Computed values

Er:Hf0.5Zr0.5O2 in the antipolar Pbca phase, 6.25 cation% Er, with compensating V_O on 1.56% of O sites, clamped to the polar phase's (001) plane at -2% biaxial strain, in its own lowest orientation, one quasi-random Hf15Zr15Er2O63 cell / r2SCAN+rVV10 / effective coordination number of Er: 6.4 / mean bond length of Er: 2.247 Å / effective coordination number of Hf: 6.8 / mean bond length of Hf: 2.132 Å / effective coordination number of Zr: 6.7 / mean bond length of Zr: 2.145 Å
antipolar orthorhombic (Pbca) ZrO2 with Er on 6.25% of the cation sites and compensating vacancies on 1.56% of the O sites, clamped to the polar phase's (111) plane at +2% biaxial strain, in its own lowest orientation, one quasi-random Zr30Er2O63 cell / r2SCAN+rVV10 / effective coordination number of Er: 6.4 / mean bond length of Er: 2.270 Å / effective coordination number of Zr: 6.7 / mean bond length of Zr: 2.159 Å / effective coordination number of O: 3.4 / mean bond length of O: 2.163 Å